Simulation summary

| Formula | Theory | Remark | Calculated gap with tail states [eV] |
|---|---|---|---|
| a-Si22.2Al10.7Sr5.4O53.7N8 | DFT-HSE06 | a learned potential made the glass | 5.06 |